Simulation summary

1. Ti$_{5}$Ni$_{3}$Pd$_{3}$Al in Imm2, #44, 12 GPa: MS-PBEl computed energy band gap 0.00 eV
2. NaBrF$_{2}$ in R$\bar{3}$m, #166, 10 GPa: PBE0 computed energy band gap 3.20 eV
3. AlSiO3 in P-31m, +1.5% biaxial strain in the (0001) plane: PET-MAD-S 1.6 (machine-learned potential) strain energy 6.314 meV per atom, mean biaxial stress (tension positive) 6.163 GPa
4. C$_{4}$H$_{6}$Cl$_{10}$Si$_{4}$ in P$\bar{1}$, #2, 4 GPa: DFT-LDA directional harmonic mean hole mass ⟨1/m$_{h}$*⟩⁻¹ 1.591 m0